Simulation summary

r²SCAN gives Si-doped Σ5 (210)[001] symmetric tilt grain boundary of bcc W (one W atom replaced by solute per 0.90 nm² of GB, 0.3 Å from the boundary plane) (remark: this method missed its lab check) a solute segregation energy, referenced to a substitutional site in bulk W (negative values favour segregation) of -2.20 eV.